[r2SCAN] WNi₈ [No. 139], +2.4% [100] uniaxial strain, lateral dimensions fixed: mean nearest-neighbour (NN) spacing = 2.482 Å, shortest center-to-vertex distance in the W coordination polyhedron = 2.495 Å, distance from tungsten to the furthest atom in its first coordination sphere = 2.547 Å
[r2SCAN] MgCoAu2B [P4/mmm], on the lattice of MgCoCu2B: mean nearest-neighbour (NN) spacing = 2.097 Å, average of the 2 shortest interatomic distances from the Au site = 1.970 Å
[r2SCAN] Ti2Nb2MoNi [P4mm], +3% biaxial strain in the (110) plane, other dimensions held: mean nearest-neighbour (NN) spacing = 2.713 Å, shortest center-to-vertex distance in the Nb coordination polyhedron = 2.707 Å, distance from niobium to the furthest atom in its first coordination sphere = 3.483 Å
[PBEsol] H₄FeO₂Br₂ [No. 12], spiral order, spins rotating in 90° steps: mean nearest-neighbour (NN) spacing = 1.391 Å
[PBEsol] scheelite-type potassium pertechnetate, +1.6% biaxial (001) strain at constant perpendicular cell length: mean nearest-neighbour (NN) spacing = 1.895 Å, shortest center-to-vertex distance in the O coordination polyhedron = 1.714 Å, distance from oxygen to the furthest atom in its first coordination sphere = 1.714 Å
[r2SCAN] Ba₂CuP₂ [No. 36], sheared by +3% between the [100] and [001] axes: mean nearest-neighbour (NN) spacing = 2.664 Å, shortest center-to-vertex distance in the P coordination polyhedron = 2.282 Å, distance from phosphorus to the furthest atom in its first coordination sphere = 2.321 Å
[PBEsol] Sn₇S₆Se [No. 148], +2.25% biaxial (112̄0) strain at constant perpendicular cell length: mean nearest-neighbour (NN) spacing = 2.878 Å, shortest center-to-vertex distance in the S coordination polyhedron = 2.852 Å, distance from sulfur to the furthest atom in its first coordination sphere = 2.992 Å
[r2SCAN] BaBiCuSe₃ [No. 63], keeping the BaBiCuTe₃ lattice: mean nearest-neighbour (NN) spacing = 2.775 Å, average distance from the Se site to its first coordination shell = 2.769 Å
[HSE06] Al₄SnSiTe₂ [No. 82], +2% biaxial (001) strain at constant perpendicular cell length: mean nearest-neighbour (NN) spacing = 2.575 Å, shortest center-to-vertex distance in the Al coordination polyhedron = 2.472 Å, distance from aluminum to the furthest atom in its first coordination sphere = 2.810 Å
[r2SCAN] Li₂MgY₃S₆ [No. 12], sheared by +0.75% between the [001] and [010] axes: mean nearest-neighbour (NN) spacing = 2.672 Å, shortest center-to-vertex distance in the S coordination polyhedron = 2.637 Å, distance from sulfur to the furthest atom in its first coordination sphere = 2.771 Å
[PBEsol] ScPdSn₂ [No. 129], keeping the GdPdSn₂ lattice: mean nearest-neighbour (NN) spacing = 2.914 Å, average of the 12 shortest interatomic distances from the Sc site = 3.186 Å
[HSE06] Pb₄CdS₂Se₃ [No. 166], keeping the Pb₄MgS₂Se₃ lattice: mean nearest-neighbour (NN) spacing = 2.944 Å, average of the 6 shortest interatomic distances from the Cd site = 2.864 Å